DFT results

crystal & system & theory & remark & adsorbate binding energy (negative = attractive) [eV] \\
\hline
RuCl2(CO)3 adsorbed on Ru(0001) precovered with 10.1 O per nm² & 1.59 nm² cell & RPBE//rev-vdW-DF2 & the same calculation in rev-vdW-DF2 missed its lab check on clean surfaces & -0.54 \\